First-principles data

With HSE06-D3(BJ)//r2SCAN+rVV10, we obtain for the etch reaction SnF4(s) + 3 Hacnac(g) → SnF(acnac)3(g) + 3 HF(g) (acnac = 4-iminopent-2-en-2-olate) of bulk SnF4 in I4/mmm (remark: only r2SCAN+rVV10 has a lab check's verdict) an overall reaction energy per atom removed of 1.53 eV.
Calculations on the gas-phase ligand exchange TaI5 + GeH4 → TaHI4 + GeH3I with transition-state theory with Eckart tunneling on ωB97M-V//ωB97X-D3(BJ) (remark: not checked against measurements) yield a log10 of the per-collision reaction probability at 100 °C in the high-pressure limit of -14.2, a log10 of the per-collision reaction probability at 200 °C in the high-pressure limit of -12.1, a log10 of the per-collision reaction probability at 300 °C in the high-pressure limit of -10.7 and a log10 of the per-collision reaction probability at 400 °C in the high-pressure limit of -9.7.
Calculations on a shorted capacitor of tetragonal (P4mm) BaTiO₃ (001) on SrO-ended SrRuO₃(001) and under Ag(001) (17 cation planes thick, ending in TiO2, cubic perovskite SrRuO3 and fcc Ag strained to fit the film, abrupt single-domain model, polarized away from the top interface, at the interface that the polarization points toward) with r2SCAN+rVV10 (remark: not checked against measurements) yield a film–electrode spacing, measured from the outermost cations to the first electrode plane of 1.88 Å, a buckling of the first electrode layer of 0.14 Å, an electrode Bader charge (half nearest the interface) of 0.44 e/nm², a mean O Bader charge (outermost O sites of the film) of -1.32 e and a height of the film's outermost O atom relative to its last cation plane of -0.11 Å.
With harmonic transition-state theory on optB88-vdW//rev-vdW-DF2, we obtain for SiH₃CH₃* → CH₃* + SiH₃* on tetragonal MoSi₂(112) (Si-terminated) with 4.0 N(CH₃)₂/nm² preadsorbed (in-plane cell area 1.24 nm²) (remark: the same calculation in rev-vdW-DF2 missed its lab check on clean surfaces' barriers; an adsorbed state may be short-lived; the barrier may be too low, as DFT didn't follow the whole path) a 300 °C reverse rate constant per site at unit coverages, log10(k/s⁻¹) of -3.4.
With r2SCAN on r2SCAN+rVV10 geometries, we obtain for a surface Co atom (bonded to 9 Co, and to N of the adsorbate; 0.2 Å above the adsorbate-free surface's top heavy atom) beside intact adsorbed NF3 on clean (0001) surface of cobalt (adsorbate coverage of 1.19 per nm²) (remark: at best metastable, as a reacted form is lower) a ground-state partial charge on Co from Bader analysis of 0.07 e, a Co Bader charge (core-hole state, incl. hole charge) of -0.01 e, a spin magnetic moment localised on the cobalt site in the ground state (GS) of 1.64 μ_B and a μ_spin(Co) with the core hole of 0.46 μ_B.
Calculations on Ru_Si in rhodium silicide RhSi in Pnma, no. 62 (Δμi ≤ 0 and vacancy E_f ≥ 0 as the only bounds on the rich limits, no limits from other compounds) with PBEsol on r2SCAN geometries (remark: not checked against measurements) yield a defect formation energy of dissolved Ru, Rh-rich chemical potentials, bulk Ru reference of 2.42 eV and a defect formation energy of dissolved Ru, Si-rich chemical potentials, bulk Ru reference of 4.19 eV.
Calculations on the gas-phase reaction CH2CCHNH2 → CH2CCNH + H2 with r2SCAN-D4//PBE0-D3(BJ) (remark: not checked against measurements) yield a ΔH_rxn at 298 K of 128.0 kJ/mol.
With rev-vdW-DF2, we obtain for SiH₂I₂* → SiH₂I* + I* on Ni/Si-terminated NiSi(111) with 1.9 acac per nm² (1.54 nm² cell, acac: acetylacetonate) (remark: this method missed its lab check on clean surfaces' barriers; no saddle was found on the path) a peak energy of the proposed reaction pathway with respect to the adsorbed reactant of 0.13 eV and a height of the proposed path's energy maximum above the individually adsorbed products of 1.43 eV.
Calculations on a freestanding GaS monolayer with one S atom replaced by CH with dielectric-dependent range-separated hybrid r2SCAN (remark: such values missed their lab check) yield a (0/+1) charge transition level above the VBM of 1.05 eV, a (0/+1) charge transition level below the CBM of 3.24 eV, a defect level ε(+1/0) with respect to the vacuum level of -6.29 eV, a (-1/0) charge transition level above the VBM of 1.46 eV, a (-1/0) charge transition level below the CBM of 2.83 eV and a defect level ε(0/-1) with respect to the vacuum level of -5.88 eV.
Calculations on the V_Al–Zn_Al pair in aluminum nitride AlN (charge -1, spin 3/2, about Cs symmetry, nucleus: Al with 4 N at 1.86 to 1.89 Å, 5.02 Å from the atom with the most spin, mean of 2 alike) with DD-PBE0 on HSE06 geometries (remark: the isotropic part lacks core polarization) yield a ²⁷Al isotropic hyperfine coupling constant of -9.13 MHz and a ²⁷Al anisotropic hyperfine constant b (A∥ = a + 2b) of 0.36 MHz.
Calculations on a Hf atom (in Cl2Hf; bonded to 2 Cl, and to 3 O of the surface) of the adsorbed product of the step O-H* + O-HfCl3* → (O)2HfCl2* + HCl (earlier: HfCl4 binds at O-H and loses Cl as HCl) on hydroxylated monoclinic HfO₂(001) surface (7.6 bridging OH/nm²) (adsorbate coverage of 0.95 per nm²) with PBEsol ΔSCF on r2SCAN+rVV10 geometries (remark: its lab check passed, but had no case like this; its calibration, in a metal, may not carry over; the product may have lower forms; less sure for a transition metal in a compound) yield a Hf 4f7/2 binding energy (referenced to the vacuum level of the adsorbate-free surface, calibrated to one measured line) of 21.26 eV.
Calculations on the Ti-doped Σ7 (321)[-111] symmetric tilt grain boundary of fcc Rh (substitutional solute on the Rh site, 1.23 atoms nm⁻²) with PBEsol + Landauer transport (remark: the same calculation in r2SCAN missed its lab check on pure metals' clean boundaries; the solute hardly binds there; the solute's site lies off the boundary plane; may not be converged) yield an excess specific resistance relative to the clean boundary of 0.032 fΩ m², a Sharvin-corrected specific resistance of 0.539 fΩ m², a ⟨R⟩, average electron reflection probability of 55.3 % and a Landauer conductance per unit area of 1.027 ×10¹⁵ S/m².